Computed values

When BaCaZnP2 (Cmc21) (at 300 K) is calculated with r2SCAN+rVV10, the lattice thermal conductivity along the a axis within a single 100 nm grain is 2.6 W m⁻¹ K⁻¹, the κL along b in a single 100 nm grain is 1.3 W m⁻¹ K⁻¹ and the lattice contribution to the thermal conductivity along c within one grain of size 100 nm is 1.8 W m⁻¹ K⁻¹.
We ran DFT-r2SCAN on PtZnCuO4 (Imma, orthorhombic) (at 300 K) and found that its lattice thermal conductivity along the a axis within a single 100 nm grain is 10 W m⁻¹ K⁻¹, its κL along b in a single 100 nm grain is 19 W m⁻¹ K⁻¹ and its lattice contribution to the thermal conductivity along c within one grain of size 100 nm is 7.7 W m⁻¹ K⁻¹.
We ran DFT-r2SCAN on MgZrPd2Bi2 (I-42d) (at 300 K) (remark: metallic, and in good metals electrons carry most of the heat; the lattice part leaves out scattering by electrons, so may be too high) and found that its lattice thermal conductivity along the a axis within a single 100 nm grain is 2.7 W m⁻¹ K⁻¹, its κL along b in a single 100 nm grain is 2.7 W m⁻¹ K⁻¹ and its lattice contribution to the thermal conductivity along c within one grain of size 100 nm is 2.6 W m⁻¹ K⁻¹.
We ran DFT-r2SCAN on Zn4MnOS4 (Cm) (at 600 K) and found that its lattice thermal conductivity along the a axis within a single 100 nm grain is 3.1 W m⁻¹ K⁻¹, its κL along b in a single 100 nm grain is 3.2 W m⁻¹ K⁻¹ and its lattice contribution to the thermal conductivity along c within one grain of size 100 nm is 2.9 W m⁻¹ K⁻¹.
We ran DFT-r2SCAN on NbTaMgO6 (P21212, orthorhombic) (at 300 K) and found that its lattice thermal conductivity along the a axis within a single 100 nm grain is 4.9 W m⁻¹ K⁻¹, its κL along b in a single 100 nm grain is 2.9 W m⁻¹ K⁻¹ and its lattice contribution to the thermal conductivity along c within one grain of size 100 nm is 3.4 W m⁻¹ K⁻¹.
When CuHo3SiS7 (P63, hexagonal) (at 600 K) is calculated with DFT-r2SCAN, the lattice thermal conductivity along the a axis within a single 100 nm grain is 0.84 W m⁻¹ K⁻¹, the κL along b in a single 100 nm grain is 0.84 W m⁻¹ K⁻¹ and the lattice contribution to the thermal conductivity along c within one grain of size 100 nm is 1.0 W m⁻¹ K⁻¹.
We ran DFT-r2SCAN on α-BP3N6 (at 300 K) and found that its lattice thermal conductivity along the a axis within a single 100 nm grain is 27 W m⁻¹ K⁻¹, its κL along b in a single 100 nm grain is 26 W m⁻¹ K⁻¹ and its lattice contribution to the thermal conductivity along c within one grain of size 100 nm is 18 W m⁻¹ K⁻¹.
We ran r2SCAN+U on Sr3Ni2O5 (Immm) (at 600 K) and found that its lattice thermal conductivity along the a axis within a single 100 nm grain is 2.3 W m⁻¹ K⁻¹, its κL along b in a single 100 nm grain is 3.6 W m⁻¹ K⁻¹ and its lattice contribution to the thermal conductivity along c within one grain of size 100 nm is 2.0 W m⁻¹ K⁻¹.
When GeSe (R-3m) (at 600 K) is calculated with r2SCAN+rVV10, the lattice thermal conductivity along the a axis within a single 100 nm grain is 3.0 W m⁻¹ K⁻¹, the κL along b in a single 100 nm grain is 3.0 W m⁻¹ K⁻¹ and the lattice contribution to the thermal conductivity along c within one grain of size 100 nm is 0.35 W m⁻¹ K⁻¹.
We ran DFT-r2SCAN on orthorhombic SnCa2 (at 600 K) and found that its lattice thermal conductivity along the a axis within a single 100 nm grain is 0.65 W m⁻¹ K⁻¹, its κL along b in a single 100 nm grain is 0.77 W m⁻¹ K⁻¹ and its lattice contribution to the thermal conductivity along c within one grain of size 100 nm is 0.66 W m⁻¹ K⁻¹.
We ran DFT-r2SCAN on CaScAlSiO6 (P21/c) (at 600 K) and found that its lattice thermal conductivity along the a axis within a single 100 nm grain is 3.6 W m⁻¹ K⁻¹, its κL along b in a single 100 nm grain is 2.5 W m⁻¹ K⁻¹ and its lattice contribution to the thermal conductivity along c within one grain of size 100 nm is 2.7 W m⁻¹ K⁻¹.
When BiInBa2O (P21/m, monoclinic) (at 300 K) is calculated with r2SCAN+rVV10, the lattice thermal conductivity along the a axis within a single 100 nm grain is 1.2 W m⁻¹ K⁻¹, the κL along b in a single 100 nm grain is 1.9 W m⁻¹ K⁻¹ and the lattice contribution to the thermal conductivity along c within one grain of size 100 nm is 0.91 W m⁻¹ K⁻¹.
We ran r2SCAN+rVV10 on Ca2ZnBiSb (Cmc21) (at 300 K) and found that its lattice thermal conductivity along the a axis within a single 100 nm grain is 1.2 W m⁻¹ K⁻¹, its κL along b in a single 100 nm grain is 0.70 W m⁻¹ K⁻¹ and its lattice contribution to the thermal conductivity along c within one grain of size 100 nm is 0.81 W m⁻¹ K⁻¹.
When Ba2SeS (Pmmn, orthorhombic) (at 300 K) is calculated with r2SCAN+rVV10, the lattice thermal conductivity along the a axis within a single 100 nm grain is 3.3 W m⁻¹ K⁻¹, the κL along b in a single 100 nm grain is 3.4 W m⁻¹ K⁻¹ and the lattice contribution to the thermal conductivity along c within one grain of size 100 nm is 3.0 W m⁻¹ K⁻¹.
We ran r2SCAN+U on TaFeO4 (Pbcn, orthorhombic) (at 300 K) and found that its lattice thermal conductivity along the a axis within a single 100 nm grain is 4.0 W m⁻¹ K⁻¹, its κL along b in a single 100 nm grain is 4.5 W m⁻¹ K⁻¹ and its lattice contribution to the thermal conductivity along c within one grain of size 100 nm is 4.8 W m⁻¹ K⁻¹.
We ran r2SCAN+rVV10 on NdSe2 (P21/c) (at 600 K) and found that its lattice thermal conductivity along the a axis within a single 100 nm grain is 1.1 W m⁻¹ K⁻¹, its κL along b in a single 100 nm grain is 1.2 W m⁻¹ K⁻¹ and its lattice contribution to the thermal conductivity along c within one grain of size 100 nm is 1.1 W m⁻¹ K⁻¹.
When Ga2Ba3Ge4O14 (P321, trigonal) (at 600 K) is calculated with DFT-r2SCAN, the lattice thermal conductivity along the a axis within a single 100 nm grain is 1.6 W m⁻¹ K⁻¹, the κL along b in a single 100 nm grain is 1.6 W m⁻¹ K⁻¹ and the lattice contribution to the thermal conductivity along c within one grain of size 100 nm is 2.1 W m⁻¹ K⁻¹.
We ran DFT-r2SCAN on SiSe2O6 (P21/c, monoclinic) (at 300 K) and found that its lattice thermal conductivity along the a axis within a single 100 nm grain is 11 W m⁻¹ K⁻¹, its κL along b in a single 100 nm grain is 5.0 W m⁻¹ K⁻¹ and its lattice contribution to the thermal conductivity along c within one grain of size 100 nm is 8.1 W m⁻¹ K⁻¹.
We ran r2SCAN+U on Mn2SrBaO5 (P4/mmm, tetragonal) (at 300 K) and found that its lattice thermal conductivity along the a axis within a single 100 nm grain is 6.4 W m⁻¹ K⁻¹, its κL along b in a single 100 nm grain is 6.4 W m⁻¹ K⁻¹ and its lattice contribution to the thermal conductivity along c within one grain of size 100 nm is 3.2 W m⁻¹ K⁻¹.
When V2Sr3O3S4 (P63, hexagonal) (at 300 K) is calculated with DFT-r2SCAN, the lattice thermal conductivity along the a axis within a single 100 nm grain is 0.84 W m⁻¹ K⁻¹, the κL along b in a single 100 nm grain is 0.84 W m⁻¹ K⁻¹ and the lattice contribution to the thermal conductivity along c within one grain of size 100 nm is 1.7 W m⁻¹ K⁻¹.
When Cu5LaBa2S6 (C2/m, monoclinic) (at 300 K) is calculated with DFT-r2SCAN, the lattice thermal conductivity along the a axis within a single 100 nm grain is 0.70 W m⁻¹ K⁻¹, the κL along b in a single 100 nm grain is 1.3 W m⁻¹ K⁻¹ and the lattice contribution to the thermal conductivity along c within one grain of size 100 nm is 0.77 W m⁻¹ K⁻¹.
When orthorhombic FeNdO3 (at 600 K) is calculated with r2SCAN+U, the lattice thermal conductivity along the a axis within a single 100 nm grain is 2.2 W m⁻¹ K⁻¹, the κL along b in a single 100 nm grain is 2.7 W m⁻¹ K⁻¹ and the lattice contribution to the thermal conductivity along c within one grain of size 100 nm is 2.5 W m⁻¹ K⁻¹.
When MgFeCrO4 (Imma) (at 600 K) is calculated with r2SCAN+U, the lattice thermal conductivity along the a axis within a single 100 nm grain is 7.8 W m⁻¹ K⁻¹, the κL along b in a single 100 nm grain is 8.6 W m⁻¹ K⁻¹ and the lattice contribution to the thermal conductivity along c within one grain of size 100 nm is 7.2 W m⁻¹ K⁻¹.
We ran DFT-r2SCAN on CrO5Se (P-1, triclinic) (at 600 K) and found that its lattice thermal conductivity along the a axis within a single 100 nm grain is 1.9 W m⁻¹ K⁻¹, its κL along b in a single 100 nm grain is 1.9 W m⁻¹ K⁻¹ and its lattice contribution to the thermal conductivity along c within one grain of size 100 nm is 2.8 W m⁻¹ K⁻¹.
When MnSbS2Br (C2/m, monoclinic) (at 300 K) is calculated with r2SCAN+rVV10, the lattice thermal conductivity along the a axis within a single 100 nm grain is 0.85 W m⁻¹ K⁻¹, the κL along b in a single 100 nm grain is 2.0 W m⁻¹ K⁻¹ and the lattice contribution to the thermal conductivity along c within one grain of size 100 nm is 0.82 W m⁻¹ K⁻¹.
When Cu3K2P4O12F4 (P21/c, monoclinic) (at 300 K) is calculated with DFT-r2SCAN, the lattice thermal conductivity along the a axis within a single 100 nm grain is 0.82 W m⁻¹ K⁻¹, the κL along b in a single 100 nm grain is 1.0 W m⁻¹ K⁻¹ and the lattice contribution to the thermal conductivity along c within one grain of size 100 nm is 0.55 W m⁻¹ K⁻¹.
When Zn5TeSe4 (R3m, rhombohedral) (at 300 K) is calculated with DFT-r2SCAN, the lattice thermal conductivity along the a axis within a single 100 nm grain is 6.5 W m⁻¹ K⁻¹, the κL along b in a single 100 nm grain is 6.5 W m⁻¹ K⁻¹ and the lattice contribution to the thermal conductivity along c within one grain of size 100 nm is 3.7 W m⁻¹ K⁻¹.
We ran r2SCAN+rVV10 on Rb4SiTe4 (P42/nmc, tetragonal) (at 300 K) and found that its lattice thermal conductivity along the a axis within a single 100 nm grain is 0.51 W m⁻¹ K⁻¹, its κL along b in a single 100 nm grain is 0.51 W m⁻¹ K⁻¹ and its lattice contribution to the thermal conductivity along c within one grain of size 100 nm is 0.49 W m⁻¹ K⁻¹.
We ran DFT-r2SCAN on CaRh2O4 (Pnma) (at 300 K) and found that its lattice thermal conductivity along the a axis within a single 100 nm grain is 4.8 W m⁻¹ K⁻¹, its κL along b in a single 100 nm grain is 18 W m⁻¹ K⁻¹ and its lattice contribution to the thermal conductivity along c within one grain of size 100 nm is 6.2 W m⁻¹ K⁻¹.
When PtCu4O5 (P2/m, monoclinic) (at 600 K) is calculated with DFT-r2SCAN, the lattice thermal conductivity along the a axis within a single 100 nm grain is 9.7 W m⁻¹ K⁻¹, the κL along b in a single 100 nm grain is 8.6 W m⁻¹ K⁻¹ and the lattice contribution to the thermal conductivity along c within one grain of size 100 nm is 9.5 W m⁻¹ K⁻¹.
We ran r2SCAN+rVV10 on Ga2TeSe4 (I4/m, tetragonal) (at 600 K) and found that its lattice thermal conductivity along the a axis within a single 100 nm grain is 1.4 W m⁻¹ K⁻¹, its κL along b in a single 100 nm grain is 1.4 W m⁻¹ K⁻¹ and its lattice contribution to the thermal conductivity along c within one grain of size 100 nm is 2.1 W m⁻¹ K⁻¹.
We ran r2SCAN+rVV10 on Ga4InSb5 (R3m, rhombohedral) (at 300 K) and found that its lattice thermal conductivity along the a axis within a single 100 nm grain is 7.6 W m⁻¹ K⁻¹, its κL along b in a single 100 nm grain is 7.6 W m⁻¹ K⁻¹ and its lattice contribution to the thermal conductivity along c within one grain of size 100 nm is 3.6 W m⁻¹ K⁻¹.